Calculated properties

| Formula | Space group | Functional | Largest linear electro-optic coefficient [pm/V] | Maximum n³r [pm/V] | Largest electro-optic n³r normalised to the permittivity along the field [pm/V] |
|---|---|---|---|---|---|
| Cu3TaSe3S | R3m | r2SCAN | 0.86 | 14.0 | 2.10 |
| BaGa2SiS6 | P1 | r2SCAN | 4.47 | 50.0 | 4.53 |
| Sr2ZnSbP | Cmc2_1 | r2SCAN and r2SCAN+rVV10 | 1.26 | 34.7 | 2.16 |
| Ga3AlN4 | Cm | r2SCAN | 0.90 | 10.5 | 1.04 |